{"formula": "1T-PtS2", "sg": "P-3m1", "xc": "rVV10", "calculated energy band gap [eV]": 0.3, "measured": "band gap 0.95 eV (layer-type structure)"}
{"formula": "tetragonal intermetallic Rh2Pt", "sg": "I4/mmm", "case": "(100) facet, 5.4 Å film", "xc": "r²SCAN", "average nearest-neighbor distance ⟨dNN⟩ [Å]": 2.575, "z_max − z_min of the slab's atomic positions [Å]": 3.887, "shortest interatomic distance d_min [Å]": 2.552}
{"formula": "tetragonal intermetallic Sr3CaZn2", "sg": "P4/mmm", "xc": "GGA-PBEsol", "remark": "without LO-TO splitting", "highest Γ-point phonon frequency [cm^-1]": 131}
{"formula": "monoclinic Cd8S2Se5Te", "sg": "Cm", "case": "point defect V_Se^{×} (site 5 of 5), 32-atom cell", "xc": "DFT-LDA", "calculated maximum gap around the Fermi energy [eV]": 0.617, "calculated HOMO-LUMO energy gap ΔEHL [eV]": 0.617}